Task: estimate the r2SCAN result for ZrCaGe₂O₇ in C2, monoclinic (remark: signs depend on the cell's orientation).
Answer: Pockels coefficient (r43) -4.60 pm/V, Pockels coefficient (r41) 3.71 pm/V, Pockels coefficient (r32) -1.80 pm/V, Pockels coefficient (r61) 1.14 pm/V, Pockels coefficient (r52) 1.09 pm/V and Pockels coefficient (r63) 0.64 pm/V

Q: What does HSE06 + spin-orbit coupling give for holes in NbAgTeO₆ in P-31c, trigonal?
A: The highest power factor over relaxation time (300 K) is 15 ×10¹⁰ W/(m K² s), the highest power factor over relaxation time (600 K) is 26 ×10¹⁰ W/(m K² s) and the highest power factor over relaxation time (900 K) is 28 ×10¹⁰ W/(m K² s).

Q: What does PBEsol + spin-orbit coupling give for Al₆AuSr in P4/mmm, tetragonal?
A: The electron phonon coupling lambda is 0.25, the three lowest branches share of lambda is 23 %, the superconducting temperature is 0.00 K, the superconducting temperature anisotropic is 0.00 K, the Sommerfeld coefficient with phonon enhancement is 5.5 mJ/(K² mol of formula units) and the states of both spins at Fermi level is 0.23 per eV per atom.

Task: estimate the HSE06 result for Ga₃Cu₃SiSe₈ in P-4, tetragonal.
Answer: electronic permittivity 7.28, refractive index 2.70, birefringence 0.014, reflectance below the gap 0.211 and electronic polarisability 54.4 Å³ per formula unit